trigonal Ru$_{2}$OF$_{5}$ (P3$_{1}$21) | DFT (r2SCAN) | in-plane (ab) hole effective mass: 17 m0 | m$_{h}$* along c: 4.9 m0
orthorhombic CuAgSn (Immm) | DFT (r2SCAN) | CIELAB lightness L*: 89 | CIELAB red-green coordinate a*: 3 | CIELAB b*: 12 | CIELAB chroma C*: 12
monoclinic Sr$_{2}$PtGa$_{2}$ (C2/m) | DFT (r2SCAN) | ρλ along the worst axis: 54.1 ×10⁻¹⁶ Ω m²
tetragonal Hf$_{2}$Pd (I4/mmm) | DFT (r2SCAN) | real permittivity ε′ at 633 nm: -4.1 | dielectric loss factor ε″ at 633 nm wavelength: 31
CdCl2-type NiCl2 (R-3m) | r2SCAN+U+rVV10 | Ni 3d PDOS per atom integrated over occupied states: 8.3 | centre of gravity of the occupied Ni 3d states with respect to the top of the valence band: -3.01 eV | Cl 3p PDOS per atom integrated over occupied states: 5.5 | centre of gravity of the occupied Cl 3p states with respect to the top of the valence band: -2.26 eV
monoclinic Y$_{4}$SiAs$_{2}$S (P2/m) | DFT (r2SCAN) | ε$_{2}$ at 3 eV excluding the intraband (Drude) term: 8.5 | ε$_{2}$ at 5 eV excluding the intraband (Drude) term: 8.5
tetragonal Pd$_{12}$InBi$_{3}$ (P4/mmm) | DFT (r2SCAN) | plasma energy: 3.06 eV | rms band velocity at the Fermi level: 3.45 ×10⁵ m/s | ρλ: 20.6 ×10⁻¹⁶ Ω m² | plasma frequency along the direction where it is lowest: 2.29 eV | maximum plasma energy ħω_p: 3.38 eV | ρλ along the most favorable axis: 17.1 ×10⁻¹⁶ Ω m²
KNaBeCl4 (P21/m) | r2SCAN+rVV10 | hole effective mass along [010]: 1.2 m0 | hole effective mass along a direction 6° from [101]: 9.5 m0 | hole effective mass along a direction 10° from [10−1]: 32 m0
rhombohedral ZnBeTe$_{2}$ (R3m) | r2SCAN+rVV10 shifted to the HSE06 gap | photon energy at which the direct absorption coefficient reaches 1 μm⁻¹: 3.15 eV | theoretical absorption edge offset above E$_{g}$: 0.55 eV | photon energy at which the direct absorption coefficient reaches 10 μm⁻¹: 3.83 eV | absorption coefficient at 589 nm from direct transitions: 0.00 per μm | ideal solar cell efficiency for a 0.5 μm thick absorber with direct absorption only: 2.7 %
cubic HfRhCu$_{4}$ (F-43m) | DFT (r2SCAN) | average Bader volume of Hf: 12.9 Å^3 | average Bader volume of Rh: 18.2 Å^3 | average Bader volume of Cu: 11.8 Å^3
tetragonal Hf$_{3}$Te$_{2}$ (I4/mmm) | r2SCAN+rVV10 | mean Bader charge on hafnium atoms: 0.73 e | mean Bader charge on tellurium atoms: -1.09 e
orthorhombic LaPdZn$_{3}$ (Cmcm) | DFT (r2SCAN) | lanthanum 5d density of states at the Fermi energy per eV per lanthanum atom: 0.49 | lanthanum 4f density of states at the Fermi energy per eV per lanthanum atom: 0.067 | palladium 4d density of states at the Fermi energy per eV per palladium atom: 0.077 | zinc 3d density of states at the Fermi energy per eV per zinc atom: 0.005
tetragonal La$_{2}$Pt$_{2}$In (P4/mbm) | DFT (r2SCAN) | average Bader volume of La: 21.2 Å^3 | average Bader volume of Pt: 27.0 Å^3 | average Bader volume of In: 27.5 Å^3
triclinic CaAl$_{2}$B$_{28}$ (P1) | DFT (r2SCAN) | E$_{hull}$: 0.0 meV atom⁻¹ | atomization energy per atom: 6.06 eV/atom | calculated density: 2.67 g/cm^3
orthorhombic YNi$_{5}$P$_{3}$ (Cmcm) | DFT (r2SCAN) | plasma energy: 2.61 eV | rms band velocity at the Fermi level: 2.49 ×10⁵ m/s | ρλ: 19.6 ×10⁻¹⁶ Ω m² | plasma frequency along the direction where it is lowest: 2.49 eV | maximum plasma energy ħω_p: 2.69 eV | ρλ along the most favorable axis: 17.3 ×10⁻¹⁶ Ω m²
tetragonal Mg$_{3}$PdAg$_{2}$ (P4/mmm) | DFT (r2SCAN) | R at λ = 450 nm: 72 % | R at λ = 550 nm: 71 % | R at λ = 633 nm: 75 % | R at λ = 650 nm: 79 %